Simulation summary

r2SCAN gives Sc2Mo3O12 (Pbcn) a volume of 18 Å³/atom.